[HSE06] Na2ZnNiO4 (P4_122): computed min. direct gap = 2.58 eV
[HSEsol] La3BiO6 (R-3): computed min. direct gap = 3.86 eV, computed energy gap including spin-orbit interaction = 3.42 eV, density = 6.81 g cm⁻³, energy relative to competing phases = 60 meV atom⁻¹
[HSE06] AlGeS3 (R-3): computed min. direct gap = 3.10 eV
[HSE06] Na3Bi2O6 (C2): computed min. direct gap = 1.60 eV